Calculated properties

compound; space group; theory; minimum pair distance r_min around Ca sites [angstrom]
CaC2-II; C2/c; DFT (PBEsol); 2.541